Calculated properties

[r2SCAN, with independent particles] Hf2Se (P63/mmc): imaginary part of the film's refractive index at 365 nm = 2.00, n (film, λ = 365 nm) = 3.07
[r2SCAN+U] Co2(SeO3)F2 (Pnma, No. 62): magnetic moment per atom = 0.0 Bohr magnetons per atom